{"formula": "an O vacancy near the interface of amorphous HfO2 on amorphous InGaZnO4", "case": "4.1 Å into the amorphous InGaZnO4 from interface 2, at a site bonded to 1 Ga + 3 In", "xc": "TASK", "remark": "one site in one model; a metastable level in HSE06; the glass itself may hold the carrier; the same calculation in HSE06 missed its lab check", "transition level above valence band of amorphous InGaZnO4 (+1/0) [eV]": 1.78}
{"formula": "V_O near the a-SiO2/a-InGaZnO4 interface", "case": "1.2 Å deep in the a-InGaZnO4 layer measured from interface 2, bonded to 3 In", "xc": "HISS", "remark": "one site in one model; a metastable level in HSE06; the glass itself may hold the carrier; includes a wider rearrangement of the stack; not converged with the cell's size; a lower structure may be missing; the same calculation in HSE06 missed its lab check", "transition level above valence band of amorphous InGaZnO4 (+2/+1) [eV]": 3.08}
{"formula": "an O vacancy with added N near the interface of amorphous Al2O3 on amorphous InGaZnO4", "case": "2.0 Å into the amorphous Al2O3 from interface 1", "xc": "TASK", "remark": "one site in one model; the glass itself may hold the carrier; includes a wider rearrangement of the stack; the same calculation in HSE06 missed its lab check", "transition level above valence band of amorphous InGaZnO4 (+2/-1) [eV]": 0.71}